Calculated properties

r2SCAN meta-GGA predicts that Cr4MgSe8 (F-43m) has a Bader volume averaged over Mg sites of 6.6 Å^3, a Bader volume averaged over Cr sites of 10.7 Å^3 and a Bader volume averaged over Se sites of 29.6 Å^3.